rhombohedral Zr2AuP (R-3m, #166) | DFT-r2SCAN | d_NN(Zr–P) 2.58 Å | d_NN(Zr–Au) 2.90 Å
triclinic TlUH2Cl8 (P-1, #2) | r2SCAN+rVV10 | d_NN(H–Cl) 1.30 Å | d_NN(U–Cl) 2.51 Å | d_NN(Tl–Cl) 3.12 Å
cubic SrLaAgZn (F-43m, #216) | DFT-r2SCAN | d_NN(La–Ag) 3.31 Å | d_NN(Sr–Ag) 3.31 Å | d_NN(Sr–Zn) 3.31 Å
monoclinic BaV2F7 (P21/c, #14) | r2SCAN+U | d_NN(V–F) 1.94 Å | d_NN(Ba–F) 2.61 Å
triclinic CsC4O3N2H4I (P-1, #2) | DFT-r2SCAN | d_NN(N–H) 1.03 Å | d_NN(C–H) 1.09 Å | d_NN(C–O) 1.22 Å | d_NN(H–I) 2.56 Å | d_NN(Cs–O) 3.13 Å
orthorhombic Sr7HfN6 (Pbcn, #60) | DFT-r2SCAN | d_NN(Hf–N) 2.05 Å | d_NN(Sr–N) 2.49 Å
triclinic C9H6N2O5 (P-1, #2) | r2SCAN+rVV10 | d_NN(H–N) 1.03 Å | d_NN(C–H) 1.08 Å | d_NN(C–O) 1.22 Å | d_NN(C–N) 1.35 Å | shortest C–C bond length 1.39 Å
orthorhombic Ca3Au9In2 (Immm, #71) | DFT-r2SCAN | shortest Au–Au bond length 2.69 Å | d_NN(Au–In) 2.81 Å | d_NN(Ca–Au) 3.12 Å
orthorhombic Y2ZrIr2In3 (Amm2, #38) | DFT-r2SCAN | d_NN(Zr–Ir) 2.74 Å | d_NN(Ir–In) 2.91 Å | d_NN(Y–Ir) 2.94 Å
orthorhombic La3Co2Zn3 (Cmcm, #63) | DFT-r2SCAN | d_NN(Co–Zn) 2.50 Å | d_NN(La–Zn) 2.99 Å | d_NN(La–Co) 3.00 Å
Y2Rh3Ge (P63/mmc) | DFT-r2SCAN | d_NN(Rh–Ge) 2.57 Å | d_NN(Y–Rh) 2.94 Å
Cs3KCu2Cl6 (P-3m1) | r2SCAN+rVV10 | d_NN(Cu–Cl) 2.19 Å | d_NN(K–Cl) 2.97 Å | d_NN(Cs–Cl) 3.40 Å | d_NN(Cs–Cu) 3.48 Å
tetragonal Ti2Ni2Sb (P4/mbm, #127) | DFT-r2SCAN | shortest Ni–Ni bond length 2.37 Å | d_NN(Ti–Ni) 2.59 Å | d_NN(Ni–Sb) 2.60 Å
tetragonal Fr3RbSe2 (P-4m2, #115) | r2SCAN+rVV10 | d_NN(Fr–Se) 3.59 Å | d_NN(Rb–Se) 3.59 Å
Ag8TeSe6 (Pmn21) | DFT-r2SCAN | d_NN(Te–Se) 2.54 Å | d_NN(Ag–Se) 2.57 Å
triclinic C20H12O5W (P-1, #2) | r2SCAN+rVV10 | d_NN(H–C) 1.08 Å | d_NN(C–O) 1.15 Å | shortest C–C bond length 1.25 Å | d_NN(W–C) 1.98 Å
triclinic C10H28Co2N2O18 (P-1, #2) | r2SCAN+U+rVV10 | d_NN(H–O) 0.97 Å | d_NN(H–C) 1.09 Å | d_NN(C–O) 1.25 Å | d_NN(N–O) 1.40 Å | d_NN(Co–O) 2.05 Å
Ba6In2N (Fm-3m) | DFT-r2SCAN | d_NN(Ba–N) 2.69 Å | d_NN(Ba–In) 4.00 Å
monoclinic Hf3CoBi (P21/m, #11) | DFT-r2SCAN | shortest Co–Co bond length 2.37 Å | d_NN(Hf–Co) 2.43 Å | d_NN(Hf–Bi) 2.98 Å
triclinic CuCr2O6 (P-1, #2) | r2SCAN+U | d_NN(Cr–O) 1.61 Å | d_NN(Cu–O) 1.92 Å
NbPt3Al2 (P4/mmm) | DFT-r2SCAN | d_NN(Pt–Al) 2.63 Å | shortest Nb–Nb bond length 2.83 Å
monoclinic KPuO4 (C2/c, #15) | DFT-r2SCAN | d_NN(Pu–O) 1.80 Å | d_NN(K–O) 2.68 Å
TiNiZnAl (F-43m) | DFT-r2SCAN | d_NN(Ni–Al) 2.59 Å | d_NN(Ti–Ni) 2.59 Å | d_NN(Ti–Zn) 2.59 Å
Cs2NaCaCl5 (Cmc21) | r2SCAN+rVV10 | d_NN(Na–Cl) 2.59 Å | d_NN(Ca–Cl) 2.74 Å | d_NN(Cs–Cl) 3.29 Å